We ran LDA on IrPdGe (space group P4/nmm) and found that its density of states within about 0.2 eV of the Fermi energy is 0.684 states/eV per atom.